DD-RSH-CAM, as a correction to r2SCAN run on cubic Ag3PO4(110) surface (P-43n) (remark: the crystal distorts in a learned potential) finished: electron affinity by DD-RSH-CAM = 4.12 eV, ionisation energy by DD-RSH-CAM at the most stable face = 7.26 eV
DD-RSH-CAM, as a correction to r2SCAN run on monoclinic Mg2CdSe3 (magnesium cadmium selenide) (Cc), (010) slab finished: electron affinity by DD-RSH-CAM = 3.65 eV, ionisation energy by DD-RSH-CAM at the most stable face = 7.26 eV